Computed values

formula, system, functional, remark, result
gaseous Ga(allyl), name: (allyl)gallium, binary-encounter-Bethe (BEB) theory on G0W0 levels//ωB97X-D3(BJ), not checked against measurements, electron-impact ionisation rate coefficient for Maxwellian electrons at kT = 2 eV 8e-16 m³/s; electron-impact ionisation rate coefficient for Maxwellian electrons at kT = 3 eV 4.6e-15 m³/s; electron-impact ionisation rate coefficient for Maxwellian electrons at kT = 5 eV 2.3e-14 m³/s; electron-impact ionisation rate coefficient for Maxwellian electrons at kT = 10 eV 9.8e-14 m³/s
gaseous PI2, name: phosphorus diiodide, binary-encounter-Bethe (BEB) theory on G0W0 levels//ωB97X-D3(BJ), not checked against measurements, electron-impact ionisation rate coefficient for Maxwellian electrons at kT = 2 eV 9.2e-16 m³/s; electron-impact ionisation rate coefficient for Maxwellian electrons at kT = 3 eV 6.3e-15 m³/s; electron-impact ionisation rate coefficient for Maxwellian electrons at kT = 5 eV 3.4e-14 m³/s; electron-impact ionisation rate coefficient for Maxwellian electrons at kT = 10 eV 1.4e-13 m³/s
gaseous Si(OMe)3(acac), name: (acetylacetonato)trimethoxysilane, binary-encounter-Bethe (BEB) theory on G0W0 levels//ωB97X-D3(BJ), not checked against measurements, electron-impact ionisation rate coefficient for Maxwellian electrons at kT = 2 eV 6.5e-16 m³/s; electron-impact ionisation rate coefficient for Maxwellian electrons at kT = 3 eV 5.6e-15 m³/s; electron-impact ionisation rate coefficient for Maxwellian electrons at kT = 5 eV 3.8e-14 m³/s; electron-impact ionisation rate coefficient for Maxwellian electrons at kT = 10 eV 2.1e-13 m³/s
gaseous Pt(vtms)(CO)2, name: dicarbonyl(vinyltrimethylsilane)platinum, binary-encounter-Bethe (BEB) theory on Hartree-Fock orbitals with an ωB97M-V threshold, not checked against measurements, electron-impact ionisation rate coefficient for Maxwellian electrons at kT = 2 eV 5.8e-16 m³/s; electron-impact ionisation rate coefficient for Maxwellian electrons at kT = 3 eV 4.7e-15 m³/s; electron-impact ionisation rate coefficient for Maxwellian electrons at kT = 5 eV 3.2e-14 m³/s; electron-impact ionisation rate coefficient for Maxwellian electrons at kT = 10 eV 1.7e-13 m³/s
gaseous ZrCl3(OtBu), name: (tert-butoxo)trichlorozirconium, binary-encounter-Bethe (BEB) theory on Hartree-Fock orbitals with an ωB97M-V threshold, not checked against measurements, electron-impact ionisation rate coefficient for Maxwellian electrons at kT = 2 eV 2.9e-16 m³/s
gaseous NiI(NH2), name: amidoiodonickel, binary-encounter-Bethe (BEB) theory on G0W0 levels//ωB97X-D3(BJ), not checked against measurements, electron-impact ionisation rate coefficient for Maxwellian electrons at kT = 2 eV 6.1e-16 m³/s; electron-impact ionisation rate coefficient for Maxwellian electrons at kT = 3 eV 4.1e-15 m³/s; electron-impact ionisation rate coefficient for Maxwellian electrons at kT = 5 eV 2.2e-14 m³/s; electron-impact ionisation rate coefficient for Maxwellian electrons at kT = 10 eV 9.6e-14 m³/s
gaseous NbF5(thf), name: pentafluoro(tetrahydrofuran)niobium, binary-encounter-Bethe (BEB) theory on G0W0 levels//ωB97X-D3(BJ), not checked against measurements, electron-impact ionisation rate coefficient for Maxwellian electrons at kT = 2 eV 1.2e-16 m³/s; electron-impact ionisation rate coefficient for Maxwellian electrons at kT = 3 eV 1.6e-15 m³/s; electron-impact ionisation rate coefficient for Maxwellian electrons at kT = 5 eV 1.5e-14 m³/s; electron-impact ionisation rate coefficient for Maxwellian electrons at kT = 10 eV 1.1e-13 m³/s
gaseous In(C5Me5)Me2, name: dimethyl(pentamethylcyclopentadienyl)indium, binary-encounter-Bethe (BEB) theory on G0W0 levels//ωB97X-D3(BJ), not checked against measurements, electron-impact ionisation rate coefficient for Maxwellian electrons at kT = 2 eV 2e-15 m³/s; electron-impact ionisation rate coefficient for Maxwellian electrons at kT = 3 eV 1.2e-14 m³/s; electron-impact ionisation rate coefficient for Maxwellian electrons at kT = 5 eV 6.3e-14 m³/s; electron-impact ionisation rate coefficient for Maxwellian electrons at kT = 10 eV 2.9e-13 m³/s
gaseous AlMe(OMe)2, name: dimethoxo(methyl)aluminium, binary-encounter-Bethe (BEB) theory on G0W0 levels//ωB97X-D3(BJ), not checked against measurements, electron-impact ionisation rate coefficient for Maxwellian electrons at kT = 2 eV 2.7e-16 m³/s; electron-impact ionisation rate coefficient for Maxwellian electrons at kT = 3 eV 2.5e-15 m³/s; electron-impact ionisation rate coefficient for Maxwellian electrons at kT = 5 eV 1.8e-14 m³/s; electron-impact ionisation rate coefficient for Maxwellian electrons at kT = 10 eV 1e-13 m³/s
gaseous AsH(tBu), name: (tert-butyl)hydridoarsenic, binary-encounter-Bethe (BEB) theory on G0W0 levels//ωB97X-D3(BJ), not checked against measurements, electron-impact ionisation rate coefficient for Maxwellian electrons at kT = 2 eV 5.9e-16 m³/s; electron-impact ionisation rate coefficient for Maxwellian electrons at kT = 3 eV 4.2e-15 m³/s; electron-impact ionisation rate coefficient for Maxwellian electrons at kT = 5 eV 2.5e-14 m³/s; electron-impact ionisation rate coefficient for Maxwellian electrons at kT = 10 eV 1.2e-13 m³/s
gaseous Al(nPr)Cl, name: chloro(propyl)aluminium, binary-encounter-Bethe (BEB) theory on G0W0 levels//ωB97X-D3(BJ), not checked against measurements, electron-impact ionisation rate coefficient for Maxwellian electrons at kT = 2 eV 5.9e-16 m³/s; electron-impact ionisation rate coefficient for Maxwellian electrons at kT = 3 eV 4.1e-15 m³/s; electron-impact ionisation rate coefficient for Maxwellian electrons at kT = 5 eV 2.5e-14 m³/s; electron-impact ionisation rate coefficient for Maxwellian electrons at kT = 10 eV 1.2e-13 m³/s
gaseous Al(OiPr), name: isopropoxoaluminium, binary-encounter-Bethe (BEB) theory on G0W0 levels//ωB97X-D3(BJ), not checked against measurements, electron-impact ionisation rate coefficient for Maxwellian electrons at kT = 2 eV 5.8e-16 m³/s; electron-impact ionisation rate coefficient for Maxwellian electrons at kT = 3 eV 4e-15 m³/s; electron-impact ionisation rate coefficient for Maxwellian electrons at kT = 5 eV 2.3e-14 m³/s; electron-impact ionisation rate coefficient for Maxwellian electrons at kT = 10 eV 1.1e-13 m³/s
gaseous SnMe3(NH2), name: amidotrimethyltin, binary-encounter-Bethe (BEB) theory on G0W0 levels//ωB97X-D3(BJ), not checked against measurements, electron-impact ionisation rate coefficient for Maxwellian electrons at kT = 2 eV 4.8e-16 m³/s; electron-impact ionisation rate coefficient for Maxwellian electrons at kT = 3 eV 3.8e-15 m³/s; electron-impact ionisation rate coefficient for Maxwellian electrons at kT = 5 eV 2.4e-14 m³/s; electron-impact ionisation rate coefficient for Maxwellian electrons at kT = 10 eV 1.2e-13 m³/s
gaseous RuF5, name: ruthenium pentafluoride, binary-encounter-Bethe (BEB) theory on G0W0 levels//ωB97X-D3(BJ), not checked against measurements, electron-impact ionisation rate coefficient for Maxwellian electrons at kT = 2 eV 2.8e-17 m³/s; electron-impact ionisation rate coefficient for Maxwellian electrons at kT = 3 eV 4.7e-16 m³/s; electron-impact ionisation rate coefficient for Maxwellian electrons at kT = 5 eV 5.4e-15 m³/s; electron-impact ionisation rate coefficient for Maxwellian electrons at kT = 10 eV 4.3e-14 m³/s
gaseous GaBr3(thf), name: tribromo(tetrahydrofuran)gallium, binary-encounter-Bethe (BEB) theory on G0W0 levels//ωB97X-D3(BJ), not checked against measurements, electron-impact ionisation rate coefficient for Maxwellian electrons at kT = 2 eV 8e-16 m³/s; electron-impact ionisation rate coefficient for Maxwellian electrons at kT = 3 eV 6.6e-15 m³/s; electron-impact ionisation rate coefficient for Maxwellian electrons at kT = 5 eV 4.1e-14 m³/s; electron-impact ionisation rate coefficient for Maxwellian electrons at kT = 10 eV 2e-13 m³/s
gaseous Pt(NH2)(acac), name: (acetylacetonato)(amido)platinum, binary-encounter-Bethe (BEB) theory on G0W0 levels//ωB97X-D3(BJ), not checked against measurements, electron-impact ionisation rate coefficient for Maxwellian electrons at kT = 2 eV 1.3e-15 m³/s; electron-impact ionisation rate coefficient for Maxwellian electrons at kT = 3 eV 7.9e-15 m³/s; electron-impact ionisation rate coefficient for Maxwellian electrons at kT = 5 eV 4.3e-14 m³/s; electron-impact ionisation rate coefficient for Maxwellian electrons at kT = 10 eV 2e-13 m³/s